Computed values

When a substrate-free HfO2 film with a thickness of 6 cation layers, cut parallel to the (001) plane of the polar Pca21 crystal (polar along c, 1 N_O (positive face) and 1 F_O (negative face) per 26 Å² surface cell) is calculated with r2SCAN+rVV10 (remark: not checked against measurements), the effective CN in cation plane 1, counted from the surface toward which the polarization points is 4.8, the effective CN in cation plane 2, counted from the surface toward which the polarization points is 6.7, the effective CN in cation plane 3, counted from the surface toward which the polarization points is 6.7, the effective CN in cation plane 4, counted from the surface toward which the polarization points is 6.8, the effective CN in cation plane 5, counted from the surface toward which the polarization points is 6.7 and the effective CN in cation plane 6, counted from the surface toward which the polarization points is 5.8.
When a free-standing (100) film of 6 cation layers cut from polar orthorhombic (Pca21) Hf0.5Zr0.5O2 (polar axis c, Hf and Zr in alternate planes, with 4 H2O taken up on each face per 26 Å² cell) is calculated with r2SCAN+rVV10 (remark: not checked against measurements), the effective CN in cation plane 1, counted from the surface toward which the polarization points is 6.8, the effective CN in cation plane 2, counted from the surface toward which the polarization points is 6.8, the effective CN in cation plane 3, counted from the surface toward which the polarization points is 6.8, the effective CN in cation plane 4, counted from the surface toward which the polarization points is 6.8, the effective CN in cation plane 5, counted from the surface toward which the polarization points is 6.8 and the effective CN in cation plane 6, counted from the surface toward which the polarization points is 6.8.
We ran r2SCAN+rVV10 on a wurtzite ZnO (10-10) slab model (space group P63mc, 5 cation layers, no substrate) (no adsorbates) (remark: not checked against measurements) and found that its effective coordination number in cation layer 1 from the surface, averaged over both faces is 3.4, its effective coordination number in cation layer 2 from the surface, averaged over both faces is 4.0 and its effective coordination number in cation layer 3 from the surface, averaged over both faces is 4.0.
When a substrate-free ZrO2 film with a thickness of 8 cation layers, cut parallel to the (110) plane of the polar Pca21 crystal (P ∥ c, 1 × (O → 2 Cl) per face, 37 Å² cell) is calculated with r2SCAN+rVV10 (remark: not checked against measurements), the effective coordination number in cation layer 1 from the surface, averaged over both faces is 5.8, the effective coordination number in cation layer 2 from the surface, averaged over both faces is 6.2, the effective coordination number in cation layer 3 from the surface, averaged over both faces is 6.7 and the effective coordination number in cation layer 4 from the surface, averaged over both faces is 6.7.
We ran r2SCAN+rVV10 on an isolated slab of 6 cation layers cleaved from bulk brookite TiO2 parallel to (001) (Miller indices referred to a 9.2 × 5.4 × 5.1 Å cell, 5 H2O adsorbed per 50 Å² surface cell on each side) (remark: not checked against measurements; some molecules are loosely bound and turn easily; sensitive to the arrangement of H) and found that its layer-resolved ECoN, cation layer 1 from the higher-E_vac surface is 5.3, its layer-resolved ECoN, cation layer 2 from the higher-E_vac surface is 5.8, its layer-resolved ECoN, cation layer 3 from the higher-E_vac surface is 5.8, its layer-resolved ECoN, cation layer 4 from the higher-E_vac surface is 5.8, its layer-resolved ECoN, cation layer 5 from the higher-E_vac surface is 5.8 and its layer-resolved ECoN, cation layer 6 from the higher-E_vac surface is 5.4.
When an unsupported orthorhombic GeO2(110) film (α-PbO2 type, Pbcn, 5 cation layers) (Miller indices referred to a 4.3 × 5.3 × 4.8 Å cell, clean surface) is calculated with r2SCAN+rVV10 (remark: not checked against measurements), the effective coordination number in cation layer 1 from the surface, averaged over both faces is 5.4, the effective coordination number in cation layer 2 from the surface, averaged over both faces is 5.9 and the effective coordination number in cation layer 3 from the surface, averaged over both faces is 6.0.
When a freestanding (101)-oriented rutile SnO2 (P42/mnm) film 6 cation layers thick (NH3 uptake: 1 per 27 Å² per face) is calculated with r2SCAN+rVV10 (remark: not checked against measurements), the effective coordination number in cation layer 1 from the surface, averaged over both faces is 5.4, the effective coordination number in cation layer 2 from the surface, averaged over both faces is 6.0 and the effective coordination number in cation layer 3 from the surface, averaged over both faces is 6.0.
We ran r2SCAN+rVV10 on a wurtzite AlN (0001) slab model (space group P63mc, 4 cation layers, no substrate) (2×2 cell, with 1 × (N³⁻ added on the positive face and N³⁻ taken off on the negative face) per 33 Å² cell) (remark: not checked against measurements) and found that its effective CN in cation plane 1, counted from the surface toward which the polarization points is 3.7, its effective CN in cation plane 2, counted from the surface toward which the polarization points is 4.0, its effective CN in cation plane 3, counted from the surface toward which the polarization points is 4.0 and its effective CN in cation plane 4, counted from the surface toward which the polarization points is 3.1.